First-principles data

Task: estimate the r²SCAN+rVV10 result for the removal of one surface atom as SiF2(g) on mixed Cl/F-terminated Si(100)-(2×1), made from the one-Cl-per-dimer-atom surface by replacing 1.7 Cl per nm² with F (1.18 nm² supercell) (remark: not checked against measurements; an upper bound).
Answer: energy required for removal at the least strongly held site found, any ligands being taken from the surface 5.13 eV